First-principles data

crystal & case & theory & remark & result \\
\hline
V_Si near the interface of SiO2 on the polar faces of 4H-SiC & 0.7 Å into the 4H-SiC from interface 1, the Si face, (0001), of 4H-SiC against SiO2, at a site bonded to 3 C + 1 O & HISS & one site in one model; not converged with the cell's size; the same calculation in HSE06 missed its lab check & position of the -2/-3 charge transition level relative to the valence-band maximum of 4H-SiC 3.25 eV \\
V_O centre in the near-interface region of the Al2O3/4H-SiC(0001) system & interface 2, 4H-SiC (000-1) (C face)/amorphous Al2O3, d = 2.2 Å into the Al2O3, site bonded to 3 Al atoms & HISS & one site in one model; a metastable level in HSE06; includes a wider rearrangement of the stack; not converged with the cell's size; a lower structure may be missing; the same calculation in HSE06 missed its lab check & position of the +2/+1 charge transition level relative to the valence-band maximum of 4H-SiC 2.08 eV \\